DFT results

At the HSE06 ΔSCF level, a Si atom (bonded to 3 C at 1.86 to 1.88 Å and 1 S at 2.27 Å; bonded to the added S; 0.8 Å into the 4H-SiC from the interface at the Si face (0001) of 4H-SiC) at a Si dangling bond (backed by three C) with added SH (charge +1; spin moment 1 μB; 0.7 Å into the amorphous SiO2 from the interface at the Si face (0001) of 4H-SiC) in a stack of SiO2 on the polar faces of 4H-SiC (remark: atoms' shifts narrowly missed their lab check; one small model of the interface; the mean of any spin-split line; the frozen core made Si's shifts 12% too large in test molecules) shows a core-level Si 2p binding-energy shift (relative to the mean line inside the 4H-SiC without the defect) of 1.29 eV.